DFT (LDA) predicts that YSc2Al2N5 [C2/m, No. 12] (remark: doubtful: it includes the strain energy of another functional's geometry) has a mixing enthalpy with respect to I4/m YSc4N5 and I4/m YAl4N5 of 64.91 meV per atom.